Calculated properties

[DFT-HSE06] Sr2Cu2CoO2S2(103) slab (space group I4/mmm), outermost layer a half layer of OS2, subsurface Cu, from the bulk band edges: E_vac − E_VBM = 4.93 eV